Computed values

At the r²SCAN+rVV10 level, W(110) on MoN-ended MoN(11−20) (δ-MoN structure) shows a work of interfacial separation per unit area of 4.76 J/m^2, a work of adhesion (capped at twice the metal surface energy) of 4.76 J/m^2, a Young contact angle θY of 77.5 degrees and a film–substrate separation of 2.07 Å.
At the r²SCAN+rVV10 level, cubic AgBr(110) deposited on orthorhombic BaZnF4(010) shows an interface separation energy of 0.472 J/m^2, a minimum distance across the interface d_min of 2.46 Å and an interface dipole potential of 1.20 eV.